{"formula": "Ba2CoB2O6", "sg": "R-3m", "case": "+2.4% biaxial strain in the (0001) plane", "xc": "DFT (PBEsol)", "remark": "doubtful: the average over energy may be far from the value at the Fermi level itself, and can even change the other way", "density of states N(E) averaged over approximately E_F ± 0.4 eV [states/eV per atom]": 0.328}
{"formula": "Hg3ZnS2Te2", "sg": "P3m1", "case": "-2.4% biaxial strain in the (0001) plane", "xc": "SevenNet-l3i5+D3(BJ) (machine-learned potential)", "E_strained − E_unstrained [meV per atom]": 6.912, "average in-plane stress (tensile positive) [GPa]": -1.615}